Calculations on the triply charged cation [Ga(NH3)6]³⁺ in water (singlet state, octahedral geometry) with B3LYP-D4/C-PCM with 12 explicit outer waters yield a mean coordination bond length ⟨Ga–NH3⟩ of 2.102 Å, a number of hydrogen bonds accepted from the solute by outer-shell water molecules of 10 and a number of hydrogen bonds accepted from outer-sphere water molecules of 0.00.